{"compound": "anatase-phase TiO2 in which 1 Mg and 1 W replace Ti atoms in a cell of 16 formula units", "system": "lowest-energy configuration found, zero stress, space group Pmm2, ideal anatase axes a ≤ b", "method": "DFT-PBEsol", "remark": "not checked against measurements; includes local shifts around the defects", "average polar shift of Ti in the a direction [Å]": 0.000, "mean Ti polar displacement along the b axis [Å]": 0.000, "average polar displacement of Ti along c [Å]": 0.008, "ionic polarisation (point-charge model, formal valences) [μC cm⁻²]": 1.9}
{"compound": "perovskite (CaTiO3)_8 containing 1 Ca-site Sr and 1 Ti-site Hf", "system": "SG P1, 1 SQS cell, unstressed, pc axes a ≤ b ≤ c", "method": "DFT (LDA)", "remark": "not checked against measurements; the perovskite cell's tilts and polarity may come from its cation order; includes local shifts around the defects", "average polar shift of Ti in the a direction [Å]": 0.004, "mean Ti polar displacement along the b axis [Å]": 0.001, "average polar displacement of Ti along c [Å]": 0.039}
{"compound": "perovskite (BaTiO3)_8 containing 3 Ba-site La and 3 Ti-site Al", "system": "Cm (No. 8), single SQS cell at zero stress, a ≤ b ≤ c in the pseudocubic setting", "method": "DFT (LDA)", "remark": "not checked against measurements; includes local shifts around the defects", "average polar shift of Ti in the a direction [Å]": 0.005, "mean Ti polar displacement along the b axis [Å]": 0.002, "average polar displacement of Ti along c [Å]": 0.002}
{"compound": "8-formula-unit BaTiO3 perovskite supercell with 1 Zn substituted for Ba", "system": "fully relaxed, P4mm, pseudocubic setting, a ≤ b ≤ c", "method": "r2SCAN+rVV10", "remark": "not checked against measurements; includes local shifts around the defects", "average polar shift of Ti in the a direction [Å]": 0.000, "mean Ti polar displacement along the b axis [Å]": 0.000, "average polar displacement of Ti along c [Å]": 0.235}
{"compound": "perovskite (SrTiO3)_8 containing 6 Sr-site Ca and 6 Ti-site Zr", "system": "SG P1, 1 SQS cell, unstressed, pc axes a ≤ b ≤ c", "method": "r2SCAN+rVV10", "remark": "not checked against measurements; the perovskite cell's tilts and polarity may come from its cation order; omits the quantum motion that keeps real SrTiO3 non-polar; includes local shifts around the defects", "average polar shift of Ti in the a direction [Å]": 0.045, "mean Ti polar displacement along the b axis [Å]": 0.035, "average polar displacement of Ti along c [Å]": 0.135}
{"compound": "perovskite CaTiO3 with 1 Bi for Ca and 1 Sc for Ti in 8 formula units", "system": "one quasi-random cell, stress-free, space group P1, pseudocubic axes a ≤ b ≤ c", "method": "r2SCAN+rVV10", "remark": "not checked against measurements; the perovskite cell's tilts and polarity may come from its cation order; functionals disagree on how polar it is; includes local shifts around the defects", "average polar shift of Ti in the a direction [Å]": 0.042, "mean Ti polar displacement along the b axis [Å]": 0.018, "average polar displacement of Ti along c [Å]": 0.060}
{"compound": "perovskite SrTiO3 supercell of 8 formula units with 2 Ti replaced by Er and 1 O removed", "system": "minimum-energy configuration among those sampled, fully optimized, P1 symmetry, a ≤ b ≤ c in pseudocubic notation", "method": "DFT-PBEsol", "remark": "not checked against measurements; omits the quantum motion that keeps real SrTiO3 non-polar; includes local shifts around the defects", "average polar shift of Ti in the a direction [Å]": 0.075, "mean Ti polar displacement along the b axis [Å]": 0.017, "average polar displacement of Ti along c [Å]": 0.077}